DFT results

amorphous oxide of In and Zn in the atomic ratio 5:1, In atom (bonded to 6 O; 3.34 Å from the defect) at interstitial H (charge -1; as H on metal; nearest metals Zn at 1.8 Å, In at 2.0 Å, In at 3.3 Å, In at 3.3 Å and In at 3.4 Å); LAK on r2SCAN geometries (remark: such values missed their lab check, which had only other elements; a learned potential made the glass; usually not the lowest form at this charge); QCC C_Q for In-115: -323 MHz